Relaxed structures from a DFT study of interstitial Zn at the Ga core of the 30° Shockley partial in GaP (F-43m)

They can include metastable forms and reference structures, such as a clean host or a free molecule. Learned potentials proposed many of the starting structures, and made any amorphous part.

The defect in the dipole's cell (Ga288P288Zn), relaxed in r2SCAN:
577
Lattice="20.6184 -18.908 0.9328 19.5518 18.908 -0.8187 0 0 15.4207" pbc="T T T"
P 12.015 9.041 -0.345
Ga 27.618 9.831 -0.279
P 16.532 5.895 -0.178
P 23.219 5.888 -0.153
Ga 25.435 6.675 -0.205
P 18.738 9.033 -0.158
P 25.408 9.032 -0.205
Ga 14.259 9.821 -0.223
Ga 20.965 9.815 -0.154
P 14.287 12.187 -0.196
Ga 16.596 3.539 -0.115
Ga 18.763 6.674 -0.148
P 20.968 12.175 -0.117
Ga 16.528 12.967 -0.123
Ga 23.188 12.96 -0.146
P 23.211 15.32 -0.071
Ga 14.625 0.396 0.049
P 16.594 15.33 -0.037
Ga 18.834 16.133 -0.015
P 12.47 -0.442 0.139
Ga 25.814 -2.766 0.208
Ga 12.492 -2.808 0.276
Ga 10.314 -6.058 0.45
P 30.449 -3.498 0.395
Ga 30.416 -5.87 0.502
P 10.344 -3.743 0.456
P 8.067 -6.736 0.569
Ga 5.862 -2.788 0.688
P 5.906 -0.411 0.823
Ga 32.716 -2.78 0.879
Ga 3.758 0.426 0.93
P 39.642 -0.406 1.064
Ga 37.439 0.399 1.129
P 4.057 2.774 1.156
Ga 6.327 3.544 1.219
P 32.928 -0.376 1.304
P 6.383 5.905 1.318
Ga 33.169 3.606 1.448
P 33.2 5.954 1.478
Ga 8.638 6.662 1.498
P 9.213 -0.601 1.615
P 10.984 2.697 1.623
P 30.96 2.879 1.599
Ga 28.755 6.731 1.604
P 28.741 9.077 1.627
Ga 10.9 9.842 1.568
Ga 13.212 3.529 1.729
P 13.161 5.889 1.657
P 26.556 5.905 1.713
Ga 15.399 6.675 1.736
P 15.386 9.037 1.717
Ga 24.297 9.813 1.731
P 28.934 -0.402 1.819
P 17.721 2.746 1.835
P 24.402 2.746 1.826
Ga 19.945 3.529 1.841
Ga 26.608 3.543 1.76
P 19.882 5.888 1.787
Ga 22.105 6.671 1.776
P 22.077 9.03 1.769
Ga 17.621 9.819 1.768
P 17.638 12.181 1.806
P 24.293 12.171 1.763
Ga 19.867 12.969 1.822
Ga 24.531 0.386 1.919
P 19.919 15.331 1.905
Ga 22.144 16.132 1.884
P 15.648 -0.401 2.029
P 22.319 -0.405 1.963
Ga 11.304 0.374 1.992
Ga 17.859 0.391 1.985
P 18.008 -16.14 2.125
Ga 20.233 -15.343 2.091
P 20.225 -3.545 2.105
Ga 15.775 -2.759 2.13
Ga 22.448 -2.763 2.106
P 20.295 -12.982 2.165
Ga 15.864 -12.18 2.223
Ga 22.527 -12.195 2.174
P 15.866 -9.824 2.245
P 22.549 -9.834 2.201
Ga 24.786 -9.05 2.242
Ga 18.087 -9.043 2.202
P 18.064 -6.685 2.186
P 24.779 -6.688 2.215
Ga 20.288 -5.903 2.169
P 13.57 -3.561 2.22
P 26.981 -3.535 2.184
Ga 29.231 -2.741 2.227
Ga 13.61 -5.921 2.262
Ga 27.02 -5.897 2.28
Ga 9.188 -2.889 2.307
Ga 30.973 0.64 2.311
P 29.279 -9.867 2.389
Ga 11.416 -9.074 2.37
P 11.402 -6.724 2.398
P 31.545 -6.694 2.459
Ga 6.954 -5.958 2.509
P 6.973 -3.606 2.562
Ga 7.213 0.392 2.63
Ga 33.794 -5.933 2.666
P 33.872 -3.569 2.779
Ga 36.126 -2.781 2.844
P 2.733 -0.407 2.862
Ga 0.536 0.405 2.922
P 36.361 -0.421 3.05
P 7.497 2.71 3.134
Ga 34.187 0.39 3.197
P 34.257 2.773 3.341
Ga 32.095 6.724 3.424
Ga 9.777 3.445 3.477
Ga 29.885 3.696 3.534
P 9.773 5.833 3.458
P 29.857 6.02 3.531
P 12.019 9.03 3.519
Ga 12.014 6.655 3.563
Ga 25.442 6.684 3.645
P 25.413 9.042 3.647
Ga 14.261 9.817 3.638
Ga 27.628 9.838 3.571
P 14.348 2.74 3.699
P 27.729 2.753 3.673
Ga 16.586 3.528 3.743
Ga 23.285 3.531 3.748
P 16.526 5.887 3.678
P 23.226 5.891 3.7
Ga 18.759 6.671 3.708
P 18.74 9.032 3.697
Ga 20.967 9.818 3.701
P 14.287 12.184 3.672
P 20.979 12.181 3.737
Ga 16.526 12.965 3.74
Ga 23.203 12.972 3.708
Ga 27.818 0.368 3.778
P 21.071 2.744 3.777
P 16.589 15.327 3.837
P 23.257 15.337 3.78
P 19 -0.402 3.904
P 25.617 -0.408 3.877
Ga 14.472 0.39 3.927
Ga 21.207 0.387 3.88
Ga 18.824 16.129 3.851
P 21.332 -16.136 4.014
Ga 23.571 -15.338 4.023
Ga 19.11 -2.76 4.023
P 12.228 -0.418 4.037
Ga 16.913 -15.338 4.074
P 16.965 -12.976 4.135
P 23.64 -12.978 4.105
Ga 19.187 -12.19 4.101
P 19.2 -9.829 4.127
Ga 21.428 -9.046 4.124
P 21.411 -6.686 4.105
Ga 16.951 -5.906 4.115
Ga 23.645 -5.907 4.127
P 16.897 -3.549 4.054
P 23.589 -3.548 4.052
Ga 12.437 -2.771 4.135
Ga 25.824 -2.761 4.078
Ga 25.883 -12.197 4.168
P 25.916 -9.831 4.185
Ga 14.757 -9.05 4.184
P 14.736 -6.696 4.174
P 28.174 -6.667 4.239
P 30.449 -3.452 4.244
P 12.544 -9.842 4.266
Ga 28.162 -9.045 4.29
Ga 10.258 -5.9 4.313
Ga 30.42 -5.843 4.337
P 10.219 -3.509 4.326
P 8.058 -6.716 4.423
Ga 5.934 -2.787 4.536
P 6.185 -0.42 4.633
Ga 32.733 -2.74 4.688
Ga 3.938 0.399 4.753
Ga 31.013 0.632 4.779
P 39.593 -0.41 4.942
Ga 37.399 0.4 5.019
P 4.088 2.761 5.002
P 33.06 -0.414 5.106
Ga 6.346 3.534 5.059
P 6.393 5.9 5.162
Ga 33.187 3.62 5.287
P 33.207 5.965 5.336
Ga 8.643 6.663 5.347
P 30.986 2.887 5.421
Ga 10.896 9.856 5.415
P 10.941 2.672 5.503
P 13.151 5.869 5.519
Ga 28.748 6.743 5.478
P 28.738 9.086 5.488
Ga 13.193 3.502 5.596
Ga 26.603 3.541 5.59
P 19.883 5.888 5.64
P 26.552 5.905 5.564
Ga 15.393 6.664 5.593
Ga 22.105 6.67 5.627
P 15.385 9.027 5.574
P 22.076 9.028 5.623
Ga 17.621 9.813 5.623
Ga 24.295 9.812 5.584
P 24.287 12.167 5.623
P 29.054 -0.352 5.698
P 17.725 2.746 5.686
P 24.396 2.746 5.679
Ga 19.947 3.53 5.693
P 17.643 12.175 5.66
Ga 19.872 12.967 5.674
Ga 22.155 16.137 5.727
P 15.668 -0.406 5.825
P 22.302 -0.406 5.829
Ga 17.872 0.391 5.804
Ga 24.507 0.386 5.793
P 19.931 15.329 5.754
P 18.002 -16.139 5.987
Ga 20.227 -15.339 5.952
P 20.293 -12.978 6.022
Ga 22.524 -12.187 6.032
P 18.065 -6.683 6.046
Ga 20.289 -5.902 6.027
P 13.572 -3.566 6.042
P 20.23 -3.544 5.963
P 26.996 -3.519 6.044
Ga 15.775 -2.763 5.969
Ga 22.455 -2.763 5.961
Ga 11.173 0.365 6.043
Ga 15.87 -12.174 6.078
P 15.869 -9.82 6.105
P 22.551 -9.826 6.056
Ga 18.089 -9.041 6.06
Ga 24.789 -9.044 6.101
P 24.786 -6.68 6.071
Ga 13.614 -5.924 6.101
Ga 27.028 -5.886 6.14
Ga 29.238 -2.691 6.086
P 29.281 -9.865 6.243
Ga 11.416 -9.076 6.192
P 11.405 -6.728 6.189
P 31.534 -6.671 6.305
Ga 6.948 -5.969 6.376
Ga 9.156 -2.886 6.375
Ga 33.784 -5.916 6.524
P 6.948 -3.622 6.455
P 33.833 -3.55 6.627
Ga 36.093 -2.769 6.703
P 2.767 -0.4 6.656
Ga 0.563 0.405 6.736
Ga 7.081 0.411 6.685
P 36.275 -0.404 6.935
P 7.46 2.739 7.011
P 9.154 -0.595 7.062
Ga 34.069 0.418 7.07
P 34.238 2.785 7.198
Ga 9.755 3.466 7.346
P 9.765 5.847 7.316
Ga 32.086 6.734 7.279
Ga 29.879 3.615 7.366
P 29.866 5.968 7.376
Ga 12.01 6.663 7.415
P 12.017 9.038 7.366
Ga 27.617 9.834 7.428
P 27.703 2.777 7.521
P 16.533 5.893 7.534
Ga 25.433 6.68 7.496
P 25.407 9.036 7.501
Ga 14.26 9.82 7.489
P 14.288 12.186 7.518
Ga 27.865 0.42 7.584
P 14.372 2.739 7.553
P 21.065 2.742 7.632
Ga 16.597 3.538 7.596
Ga 23.28 3.53 7.602
P 23.218 5.889 7.555
Ga 18.764 6.673 7.563
P 18.74 9.031 7.554
Ga 20.966 9.814 7.557
P 20.97 12.174 7.595
Ga 16.529 12.968 7.588
Ga 23.189 12.96 7.565
P 23.213 15.32 7.641
P 25.656 -0.395 7.711
Ga 21.175 0.384 7.739
P 16.598 15.33 7.675
Ga 18.836 16.133 7.697
P 12.47 -0.442 7.849
P 18.96 -0.4 7.763
Ga 14.626 0.395 7.759
P 21.341 -16.137 7.862
Ga 16.905 -15.343 7.933
Ga 23.58 -15.341 7.868
P 16.88 -3.543 7.909
P 23.597 -3.542 7.907
Ga 19.097 -2.758 7.875
Ga 25.831 -2.75 7.938
P 16.961 -12.979 7.993
P 23.644 -12.981 7.953
Ga 19.184 -12.192 7.959
Ga 25.888 -12.207 8.017
P 19.201 -9.831 7.983
P 25.916 -9.838 8.039
Ga 14.746 -9.045 8.04
Ga 21.43 -9.046 7.981
P 14.721 -6.688 8.031
P 21.416 -6.685 7.96
Ga 16.94 -5.902 7.97
Ga 23.649 -5.902 7.984
Ga 12.491 -2.808 7.986
P 12.524 -9.819 8.122
Ga 28.16 -9.048 8.146
P 28.168 -6.67 8.098
P 30.424 -3.452 8.096
Ga 10.314 -6.057 8.16
Ga 30.411 -5.841 8.195
P 10.344 -3.743 8.166
P 8.067 -6.734 8.278
Ga 5.864 -2.788 8.399
Ga 32.689 -2.717 8.545
P 5.908 -0.411 8.535
Ga 3.76 0.426 8.643
P 39.637 -0.406 8.78
Ga 37.43 0.395 8.846
P 4.059 2.774 8.868
Ga 6.328 3.545 8.93
P 32.871 -0.365 8.951
P 6.384 5.906 9.028
Ga 33.165 3.609 9.151
P 33.199 5.957 9.187
Ga 8.638 6.664 9.209
P 9.214 -0.601 9.326
P 10.984 2.697 9.334
P 30.945 2.913 9.296
Ga 28.75 6.743 9.31
P 28.739 9.086 9.336
Ga 10.895 9.855 9.267
Ga 13.213 3.529 9.441
P 13.161 5.889 9.367
P 26.55 5.919 9.415
Ga 15.4 6.676 9.447
P 15.386 9.037 9.428
Ga 24.298 9.813 9.441
P 28.879 -0.399 9.547
P 17.722 2.745 9.546
P 24.396 2.748 9.532
Ga 26.596 3.562 9.452
P 19.883 5.887 9.497
Ga 22.106 6.67 9.485
P 22.078 9.029 9.48
Ga 17.621 9.818 9.479
P 17.638 12.18 9.517
P 24.294 12.17 9.474
Ga 19.867 12.968 9.533
Ga 24.517 0.387 9.625
Ga 19.946 3.529 9.551
P 19.92 15.33 9.616
Ga 22.145 16.131 9.596
P 15.648 -0.401 9.74
P 22.308 -0.406 9.667
Ga 11.305 0.374 9.703
Ga 17.86 0.391 9.694
P 18.009 -16.143 9.838
Ga 20.233 -15.344 9.804
P 20.225 -3.545 9.809
Ga 15.776 -2.759 9.84
Ga 22.448 -2.763 9.81
P 20.295 -12.983 9.876
Ga 15.862 -12.179 9.932
Ga 22.526 -12.196 9.886
P 22.549 -9.834 9.911
Ga 18.086 -9.043 9.912
P 18.063 -6.686 9.895
P 24.778 -6.688 9.927
Ga 20.287 -5.903 9.878
P 13.57 -3.56 9.931
P 26.976 -3.531 9.908
Ga 30.923 0.646 9.853
P 15.865 -9.824 9.954
Ga 24.785 -9.05 9.955
Ga 13.61 -5.919 9.972
Ga 27.017 -5.893 10.001
Ga 9.19 -2.889 10.018
Ga 29.222 -2.724 9.965
P 29.278 -9.865 10.102
Ga 11.416 -9.07 10.08
P 11.402 -6.721 10.108
P 31.534 -6.678 10.155
Ga 6.955 -5.959 10.221
P 6.974 -3.607 10.273
Ga 7.215 0.392 10.341
Ga 33.782 -5.915 10.366
P 33.845 -3.549 10.452
Ga 36.104 -2.782 10.542
P 2.732 -0.408 10.574
Ga 0.535 0.403 10.633
P 36.314 -0.419 10.757
P 7.498 2.711 10.844
Ga 34.115 0.364 10.862
P 34.24 2.755 11.041
Ga 32.095 6.726 11.134
Ga 9.778 3.446 11.187
Ga 29.874 3.717 11.237
P 9.773 5.835 11.168
P 29.853 6.036 11.238
P 12.015 9.038 11.222
Ga 12.012 6.662 11.27
Ga 14.256 9.825 11.343
Ga 27.629 9.838 11.285
Ga 27.749 0.43 11.436
P 14.349 2.74 11.41
P 27.707 2.797 11.37
P 16.527 5.888 11.389
P 23.226 5.892 11.41
Ga 18.76 6.671 11.419
Ga 25.441 6.687 11.356
P 18.74 9.032 11.408
P 25.414 9.044 11.358
Ga 20.968 9.817 11.412
P 14.277 12.192 11.373
P 20.98 12.18 11.447
Ga 16.519 12.967 11.446
Ga 23.203 12.97 11.419
P 21.071 2.743 11.487
Ga 16.587 3.528 11.454
Ga 23.285 3.532 11.458
P 16.577 15.329 11.538
P 23.257 15.335 11.492
P 18.999 -0.403 11.614
P 25.583 -0.411 11.585
Ga 14.473 0.391 11.638
Ga 21.206 0.386 11.591
Ga 18.814 16.129 11.556
P 21.331 -16.138 11.725
Ga 23.57 -15.339 11.734
Ga 19.111 -2.76 11.731
P 12.229 -0.417 11.748
Ga 16.899 -15.349 11.78
P 16.957 -12.984 11.844
P 23.639 -12.98 11.816
Ga 19.18 -12.195 11.811
P 19.195 -9.834 11.837
Ga 21.424 -9.05 11.835
P 21.405 -6.69 11.814
Ga 16.952 -5.906 11.824
Ga 23.638 -5.909 11.84
P 16.898 -3.549 11.763
P 23.572 -3.549 11.756
Ga 12.439 -2.771 11.846
Ga 25.806 -2.771 11.807
Ga 25.882 -12.198 11.878
P 25.914 -9.833 11.896
Ga 14.757 -9.048 11.894
P 14.736 -6.695 11.884
P 12.545 -9.84 11.976
Ga 28.159 -9.039 12.001
P 28.171 -6.664 11.953
Ga 10.259 -5.9 12.025
Ga 30.415 -5.818 12.037
P 10.22 -3.509 12.037
P 30.433 -3.45 11.952
P 8.059 -6.717 12.136
Ga 5.935 -2.788 12.248
P 6.186 -0.421 12.343
Ga 30.941 0.685 12.312
Ga 32.695 -2.761 12.374
Ga 3.939 0.398 12.463
P 39.578 -0.409 12.646
Ga 37.379 0.399 12.716
P 4.088 2.76 12.712
P 32.971 -0.411 12.826
Ga 6.346 3.533 12.77
P 6.393 5.899 12.872
Ga 33.18 3.613 12.988
P 33.205 5.96 13.044
P 30.976 2.891 13.117
Ga 8.643 6.665 13.056
Ga 10.894 9.862 13.121
P 10.941 2.673 13.213
P 13.149 5.873 13.226
Ga 28.751 6.739 13.196
P 28.739 9.083 13.202
P 28.978 -0.344 13.33
Ga 13.192 3.505 13.305
Ga 26.595 3.554 13.305
P 26.55 5.913 13.278
Ga 15.392 6.667 13.301
Ga 22.107 6.669 13.339
P 15.382 9.031 13.28
P 22.076 9.028 13.335
Ga 17.619 9.814 13.332
Ga 24.296 9.809 13.298
P 24.288 12.165 13.335
P 17.727 2.746 13.397
P 24.393 2.748 13.392
Ga 19.95 3.529 13.405
P 19.884 5.887 13.351
P 17.639 12.177 13.367
Ga 19.869 12.968 13.382
Ga 22.151 16.136 13.435
P 15.669 -0.406 13.537
P 22.297 -0.408 13.543
Ga 17.874 0.39 13.517
Ga 24.5 0.388 13.507
P 19.925 15.33 13.46
P 17.993 -16.141 13.694
Ga 20.22 -15.342 13.66
P 20.287 -12.983 13.731
Ga 22.518 -12.192 13.741
Ga 20.286 -5.904 13.738
P 20.224 -3.546 13.674
Ga 15.778 -2.763 13.679
Ga 22.448 -2.766 13.672
Ga 15.867 -12.177 13.787
P 15.867 -9.822 13.814
P 22.543 -9.834 13.766
Ga 24.78 -9.051 13.81
Ga 18.087 -9.043 13.77
P 18.062 -6.685 13.756
P 24.773 -6.694 13.781
Ga 13.615 -5.924 13.812
Ga 27.005 -5.876 13.845
P 13.573 -3.566 13.752
P 26.957 -3.528 13.751
Zn 29.166 -2.759 13.769
Ga 11.174 0.365 13.753
Ga 11.417 -9.077 13.903
P 11.405 -6.729 13.9
P 29.28 -9.865 13.952
P 31.528 -6.671 14.01
Ga 6.949 -5.97 14.088
Ga 9.156 -2.886 14.086
Ga 33.776 -5.914 14.23
P 6.949 -3.623 14.166
P 33.824 -3.547 14.327
Ga 36.085 -2.776 14.408
P 2.763 -0.4 14.362
Ga 0.558 0.404 14.438
Ga 7.081 0.411 14.395
P 36.274 -0.41 14.64
P 7.46 2.739 14.721
P 9.154 -0.595 14.772
Ga 34.078 0.42 14.782
Ga 30.961 -0.796 14.887
P 34.231 2.787 14.907
P 9.765 5.848 15.025
Ga 32.087 6.728 14.989
Ga 9.755 3.466 15.056
Ga 29.884 3.59 15.086
P 29.871 5.95 15.091
Ga 12.009 6.665 15.125
P 27.699 2.781 15.234
Ga 27.849 0.427 15.274
P 14.371 2.74 15.263
P 21.067 2.741 15.346
Ga 23.283 3.53 15.317
P 25.653 -0.404 15.423
P 18.962 -0.401 15.477
Ga 21.178 0.382 15.455
P 21.338 -16.138 15.569
Ga 16.901 -15.342 15.642
Ga 23.578 -15.342 15.577
P 16.881 -3.544 15.622
P 23.579 -3.545 15.623
Ga 19.098 -2.758 15.588
P 16.959 -12.98 15.702
P 23.641 -12.983 15.662
Ga 19.182 -12.194 15.669
Ga 25.886 -12.209 15.727
P 19.199 -9.833 15.693
P 25.913 -9.842 15.747
Ga 21.427 -9.048 15.692
P 14.721 -6.69 15.742
P 21.411 -6.688 15.671
Ga 16.94 -5.903 15.682
Ga 23.643 -5.905 15.691
P 12.524 -9.824 15.832
Ga 14.746 -9.047 15.75
P 28.164 -6.675 15.799
Ga 28.156 -9.049 15.853
